| formula | case | theory | remark | dTS(Si-H), breaking bond [Å] | abs(ν_imag) at the TS, rigid slab [cm-1] | total net Bader charge of the adsorbed species in the TS geometry [e] | ZPE correction to the forward barrier [eV] |
|---|---|---|---|---|---|---|---|
| elementary step SiH3CH3(ads) → SiH2CH3(ads) + H(ads) on CsCl-structured RuSi(110) terminated by both Ru and Si, at PF3 precoverage of 3.1 nm⁻² | periodic surface cell of 0.97 square nanometres | rev-vdW-DF2 | - | 3.28 | 447 | -0.11 | -0.07 |
| Si2H6* scission to SiH3SiH2* + H* over Ni-terminated δ-phase Ni2Si (100) (lattice axes b < a < c) carrying 2.9 preadsorbed PF3 per nm² | periodic surface cell of 1.05 square nanometres | rev-vdW-DF2 | the layer rearranges into a higher form than its reference, and a lower one may exist | 2.10 | 402 | 0.09 | -0.04 |